DFT results

Compound, Symmetry, Method, Theoretical band gap [eV]
tetragonal Ge1 Nb1 Si3 W1, No. 123, MS-B86bl, 0.00